When the (010) facet of monoclinic BaCd2K2Te4 in C2/m, #12 (4.6 Å slab) is calculated with DFT-r2SCAN (remark: doubtful: it includes the strain energy of another functional's geometry), the surface energy per unit area is 0.3 J/m2.
When the (010) facet of monoclinic Ba2CaMoO6 in C2/m, #12 (8.8 Å slab) is calculated with HSE12s+SOC (remark: doubtful: it includes the strain energy of another functional's geometry), the surface energy per unit area is 1.0 J/m2.
We ran DFT-PBEsol on the (001) surface of RbTiSe2 in C2/c (11.0 Å film) and found that its surface energy per unit area is 0.7 J/m2.
When the (110) facet of orthorhombic AlCY in Cmcm, #63 (9.7 Å slab) is calculated with DFT-PBEsol, the surface energy per unit area is 2.2 J/m2.
When the (110) facet of tetragonal ordered CoGe0.2Si0.8 in P4/m, #83 (4.5 Å slab) is calculated with DFT-PBEsol, the surface energy per unit area is 2.3 J/m2.
When the (11-20) facet of trigonal ordered Sc0.5In0.5N in P3m1, #156 (3.6 Å slab) is calculated with DFT-PBEsol, the surface energy per unit area is 1.4 J/m2.
When the (010) facet of orthorhombic Au3In8Pd2 in Cmmm, #65 (13.0 Å slab) is calculated with DFT-PBEsol, the surface energy per unit area is 1.0 J/m2.
We ran BEEF-vdW on the (11-20) facet of trigonal O8SiSrV2 in P-3, #147 (7.9 Å slab) (remark: doubtful: it includes the strain energy of another functional's geometry) and found that its surface energy per unit area is 2.2 J/m2.
We ran DFT-PBEsol on the (10-10) surface of LaIrSb in P-62m (12.9 Å film) and found that its surface energy per unit area is 1.0 J/m2.
We ran DFT-r2SCAN on the (010) facet of orthorhombic NaO3 in Imm2, #44 (13.5 Å slab) and found that its surface energy per unit area is 0.6 J/m2.
We ran DFT-PBEsol on the (100) facet of orthorhombic Pb2SSe2Sn in Imm2, #44 (4.2 Å slab) and found that its surface energy per unit area is 0.2 J/m2.
When the (110) surface of BaTiV2O8 in C2/m (14.1 Å film) is calculated with MACE-MPA-0 (machine-learned potential), the surface energy per unit area is 1.0 J/m2.
When the (001) facet of cubic CY2 in Fd-3m, #227 (12.8 Å slab) is calculated with DFT-r2SCAN, the surface energy per unit area is 0.9 J/m2.
We ran EAM (force field) on the (10-11) facet of rhombohedral Al6Cu7 in R-3m, #166 (12.4 Å slab) and found that its surface energy per unit area is 1.3 J/m2.
When the (110) surface of V5Cr3 in P4/mmm (10.2 Å film) is calculated with SevenNet-l3i5 (machine-learned potential), the surface energy per unit area is 2.7 J/m2.
When the (100) facet of tetragonal LaSc2Y2 in P4/mbm, #127 (9.1 Å slab) is calculated with DFT-PBEsol, the surface energy per unit area is 1.0 J/m2.